We ran HSE06 on Y on Al's site in wurtzite AlN in P63mc (charge +1, spin 1/2, about Cs symmetry, nucleus: Al with 4 N at 1.85 to 1.96 Å, 1.96 Å from the atom with the most spin) (remark: the isotropic part lacks core polarization) and found that its principal ²⁷Al hyperfine coupling of smallest magnitude is -18.5 MHz, its aluminum-27 A-tensor principal value ranked second by magnitude is -21.0 MHz and its largest-magnitude principal value of the ²⁷Al hyperfine tensor is -21.6 MHz.